Calculated properties

[HSE06 hybrid DFT] Hg2(AsO4)F (C2/c), lanthanum replacing mercury (La_Hg), site 8f at 0.05 0.25 0.49: transition level above valence band (+1/0) = 2.18 eV, transition level below conduction band (+1/0) = 0.03 eV
[r2SCAN with HSE06 band edges] Y4Ti3GeO14 (R-3m), yttrium vacancy defect (v_Y), site 3a at 0 0 0: transition level above valence band (+3/+1) = 0.65 eV, transition level below conduction band (+3/+1) = 3.84 eV, transition level above valence band (+1/0) = 0.80 eV, transition level below conduction band (+1/0) = 3.69 eV
[r2SCAN meta-GGA] Ni2O(PO4) (I4_1/amd), (001) facet, terminated by half a layer of Ni, with 2 O beneath: outer atoms move out from slab middle (Ni) = -0.52 Å
[r2SCAN meta-GGA] La16Ni8O33(103) slab (I-4), terminated by 5 O (out of 9 O), with O and O beneath and, on the other side, terminated by 4 O (out of 9 O), with O beneath: mean surface energy = 1.20 J/m², mean tensile surface stress averaged over directions = 0.2 N/m